Computed values

[r2SCAN meta-GGA] Sc₄Y₅ (space group #193): ΔE_f = 0.08 eV atom⁻¹
[r2SCAN meta-GGA] Al₄Cu₂La₃ (space group #12): ΔE_f = -0.37 eV atom⁻¹
[r2SCAN meta-GGA] Hf4AlP (space group P4/mcc): ΔE_f = -0.71 eV atom⁻¹
[r2SCAN+rVV10] Cl₆Hg₃S₂Zr (space group #164): ΔE_f = -1.25 eV atom⁻¹
[r2SCAN+rVV10] Lu(ClO₄)₃·3H₂O (space group #2): ΔE_f = -0.81 eV atom⁻¹
[r2SCAN meta-GGA] NiPt₄V₅ (space group #123): ΔE_f = -0.53 eV atom⁻¹
[r2SCAN+U] CoGa₂Na₂O₆ (space group #12): ΔE_f = -1.80 eV atom⁻¹
[r2SCAN meta-GGA] Ru₃Sc₂W (space group #164): ΔE_f = -0.48 eV atom⁻¹
[r2SCAN meta-GGA] SnTi₂W (space group #123): ΔE_f = -0.25 eV atom⁻¹
[r2SCAN meta-GGA] Ag₃BaCa₂ (space group #123): ΔE_f = -0.25 eV atom⁻¹
[r2SCAN meta-GGA] Cr₂IrNi (space group #25): ΔE_f = -0.09 eV atom⁻¹
[r2SCAN meta-GGA] P₃Sc₅ (space group #193): ΔE_f = -1.32 eV atom⁻¹
[r2SCAN meta-GGA] Ba₂Ir₄MgSi₄ (space group #63): ΔE_f = -0.87 eV atom⁻¹
[r2SCAN+U] CoO₆PuSr (space group #163): ΔE_f = -2.23 eV atom⁻¹
[r2SCAN meta-GGA] BeCaN₃Nb (space group #11): ΔE_f = -1.26 eV atom⁻¹
[r2SCAN+U] MgO₁₂W₄ (space group #1): ΔE_f = -2.24 eV atom⁻¹